Computed values

At the r2SCAN meta-GGA level, tetragonal GaMnRh2 (space group P4/mmm, no. 123) shows a ħω_p of 3.28 eV, a root-mean-square Fermi velocity of 3.85 ×10⁵ m/s, a λ × ρ0 of 19.1 ×10⁻¹⁶ Ω m², a smallest intraband plasma frequency of 2.74 eV, a largest intraband plasma frequency of 4.15 eV and a ρλ along the most favorable axis of 12.0 ×10⁻¹⁶ Ω m². According to r2SCAN meta-GGA, SrCaAu4 (space group P6/mmm) has a ħω_p of 5.33 eV, a root-mean-square Fermi velocity of 9.38 ×10⁵ m/s, a λ × ρ0 of 16.7 ×10⁻¹⁶ Ω m², a smallest intraband plasma frequency of 4.01 eV, a largest intraband plasma frequency of 5.88 eV and a ρλ along the most favorable axis of 13.9 ×10⁻¹⁶ Ω m². According to r2SCAN meta-GGA, tetragonal GeN2Sr2 (space group P42/mbc, no. 135) has a ħω_p of 0.29 eV, a root-mean-square Fermi velocity of 1.83 ×10⁵ m/s, a smallest intraband plasma frequency of 0.11 eV, a largest intraband plasma frequency of 0.47 eV and a ρλ along the most favorable axis of 498 ×10⁻¹⁶ Ω m². According to r2SCAN meta-GGA, monoclinic Ca3Ni2Sn4 (space group C2/m, no. 12) has a ħω_p of 3.26 eV, a root-mean-square Fermi velocity of 4.44 ×10⁵ m/s, a λ × ρ0 of 22.8 ×10⁻¹⁶ Ω m², a smallest intraband plasma frequency of 1.94 eV, a largest intraband plasma frequency of 3.95 eV and a ρλ along the most favorable axis of 14.6 ×10⁻¹⁶ Ω m². According to r2SCAN meta-GGA, hexagonal FeSc6Te2 (space group P-62m, no. 189) has a ħω_p of 1.96 eV, a root-mean-square Fermi velocity of 1.91 ×10⁵ m/s, a λ × ρ0 of 27.7 ×10⁻¹⁶ Ω m², a smallest intraband plasma frequency of 1.47 eV, a largest intraband plasma frequency of 2.69 eV and a ρλ along the most favorable axis of 16.4 ×10⁻¹⁶ Ω m². According to r2SCAN meta-GGA, tetragonal As2Pd7Sn (space group I4/mmm, no. 139) has a ħω_p of 4.08 eV, a root-mean-square Fermi velocity of 4.21 ×10⁵ m/s, a λ × ρ0 of 14.7 ×10⁻¹⁶ Ω m², a smallest intraband plasma frequency of 3.56 eV, a largest intraband plasma frequency of 4.31 eV and a ρλ along the most favorable axis of 12.4 ×10⁻¹⁶ Ω m². At the r2SCAN meta-GGA level, B2 LuPd shows a ħω_p of 7.10 eV, a root-mean-square Fermi velocity of 8.57 ×10⁵ m/s and a λ × ρ0 of 8.46 ×10⁻¹⁶ Ω m². At the r2SCAN meta-GGA level, rhombohedral AlAu2Ca (space group R-3m, no. 166) shows a ħω_p of 6.62 eV, a root-mean-square Fermi velocity of 9.28 ×10⁵ m/s, a λ × ρ0 of 11.1 ×10⁻¹⁶ Ω m², a smallest intraband plasma frequency of 3.93 eV, a largest intraband plasma frequency of 7.61 eV and a ρλ along the most favorable axis of 8.71 ×10⁻¹⁶ Ω m². According to r2SCAN meta-GGA, CaAu2Ga (space group P63/mmc) has a ħω_p of 5.64 eV, a root-mean-square Fermi velocity of 8.28 ×10⁵ m/s, a λ × ρ0 of 13.7 ×10⁻¹⁶ Ω m², a smallest intraband plasma frequency of 3.93 eV, a largest intraband plasma frequency of 6.32 eV and a ρλ along the most favorable axis of 11.4 ×10⁻¹⁶ Ω m². According to r2SCAN meta-GGA, orthorhombic La5PtZn2 (space group Pbam, no. 55) has a ħω_p of 2.19 eV, a root-mean-square Fermi velocity of 2.44 ×10⁵ m/s, a λ × ρ0 of 26.4 ×10⁻¹⁶ Ω m², a smallest intraband plasma frequency of 2.09 eV, a largest intraband plasma frequency of 2.29 eV and a ρλ along the most favorable axis of 23.9 ×10⁻¹⁶ Ω m². At the r2SCAN meta-GGA level, orthorhombic AlSi3Ti2 (space group Amm2, no. 38) shows a ħω_p of 3.29 eV, a root-mean-square Fermi velocity of 4.31 ×10⁵ m/s, a λ × ρ0 of 22.2 ×10⁻¹⁶ Ω m², a smallest intraband plasma frequency of 2.61 eV, a largest intraband plasma frequency of 4.20 eV and a ρλ along the most favorable axis of 15.2 ×10⁻¹⁶ Ω m². According to r2SCAN meta-GGA, orthorhombic BiMg6Zn (space group Amm2, no. 38) has a ħω_p of 4.94 eV, a root-mean-square Fermi velocity of 7.66 ×10⁵ m/s, a λ × ρ0 of 16.3 ×10⁻¹⁶ Ω m², a smallest intraband plasma frequency of 4.19 eV, a largest intraband plasma frequency of 5.50 eV and a ρλ along the most favorable axis of 13.2 ×10⁻¹⁶ Ω m².